Computed values

Calculations on substitutional defect N_S in an unsupported GaS sheet one monolayer thick with dielectric-dependent range-separated hybrid r2SCAN (remark: such values missed their lab check) yield a transition level above valence band (+1/0) of 0.89 eV, a transition level below conduction band (+1/0) of 3.41 eV, a transition level relative to the vacuum level (+1/0) of -6.45 eV, a transition level above valence band (0/-1) of 1.99 eV, a transition level below conduction band (0/-1) of 2.30 eV and a transition level relative to the vacuum level (0/-1) of -5.34 eV.
With r2SCAN, we obtain for an O atom (bonded to 2 In, 1 Ga and 1 Zn; 2.93 Å from the defect) at an O vacancy holding two H (charge +2; as one H on metal and a hydroxyl; the missing O was bonded to 2 Ga and 1 Zn; nearest metals Ga at 1.9 Å, Ga at 1.9 Å, Zn at 2.6 Å, In at 3.6 Å and Ga at 3.8 Å) in InGaZnO₄ (amorphous, low density, 5.24 g/cm³) (remark: not checked against measurements; a learned potential made the glass; without the cell's charged background, about 0.2 eV higher per unit of positive charge; with the core hole its sign may differ) an initial-state O 1s binding-energy shift (relative to its element's mean in the defect-free film) of 0.38 eV and an initial-state O 1s binding-energy shift (relative to the same atom without the defect) of -0.21 eV.